[r²SCAN+rVV10] Pd1 Se2 Tl2 (Cmmm): net moment = 0.0 μB/atom
[DFT (r2SCAN)] N1 Ni1 Sb1 Th1 (P4/nmm): net moment = 0.0 μB/atom
[r²SCAN+rVV10] half-Heusler MgPdSb (F-43m): net moment = 0.0 μB/atom
[DFT (r2SCAN)] B4 Os1 W1 (P-6m2): net moment = 0.0 μB/atom
[r²SCAN+rVV10] As2 Ba2 Hg1 Ru2 (P2₁/m): net moment = 0.0 μB/atom
[DFT-PBE] hexagonal close-packed lead: net moment = 0.0 μB/atom
[HSE06+D3] ScAlAs2 (I-42d): net moment = 0.0 μB/atom
[r²SCAN+U] Co1 K3 O4 (I-42m): net moment = 0.0 μB/atom
[r²SCAN+rVV10] F8 Hf1 Pd1 (C2/m): net moment = 0.0 μB/atom
[r²SCAN+rVV10] CsHf3Pd5 (Amm2): net moment = 0.0 μB/atom
[DFT (r2SCAN)] Li1 O2 Y1 (Pnma): net moment = 0.0 μB/atom
[DFT-PBEsol] B4 Os3 Re1 (P-6m2): net moment = 0.0 μB/atom
[r²SCAN+rVV10] O3 Pa1 Rb1 (Fd-3m): net moment = 0.0 μB/atom
[DFT (r2SCAN)] Re3 Se6 Tl2 (C2/c): net moment = 0.0 μB/atom
[DFT (r2SCAN)] LaPaO4 (I41/amd): net moment = 0.0 μB/atom
[DFT (LDA)] Ga1 Ge3 V4 (I4/mcm): net moment = 0.0 μB/atom